We ran r2SCAN ΔSCF on HSE06 geometries on an O atom (bonded to 1 Si at 1.64 Å and 1 Hf at 1.96 Å with an angle of 127°; 2.0 Å into the amorphous SiO2 from the SiO2/HfO2 interface nearest the channel's upper face) in a stack of HfO2/SiO2/strained-Si0.5Ge0.5(001) stack (Si in-plane lattice parameter) (remark: atoms' shifts narrowly missed their lab check; one small model of the interface; the alloy is an ordered stand-in; a final state kept from drawing electrons into an empty level) and found that its shift in oxygen 1s binding energy from the average for atoms inside the amorphous SiO2 layer atop the channel is -0.74 eV.

We ran LAK on r2SCAN geometries on crystalline GaSb (F-43m) containing 6.25 C_Ga impurities per hundred Ga sites (1.1×10²¹ cm⁻³) (periodic array of neutral dopants, at the undoped r2SCAN+rVV10 lattice, no spin-orbit coupling) (remark: not checked against measurements; its carriers are neither clearly free nor bound) and found that its computed average energy above E_v of the dopant-induced gap band in the minority-spin channel is 0.63 eV, its computed lowest energy of the in-gap impurity band in the minority-spin channel with respect to the valence band edge is 0.00 eV, its computed minority-spin in-gap impurity band maximum above the valence band edge is 0.81 eV, its fractional occupancy of the in-gap impurity band in the minority-spin channel is 39 %, its C contribution to the minority-spin impurity band in the band gap is 13 % and its weight of the minority-spin in-gap impurity band on the neighbors of C is 40 %.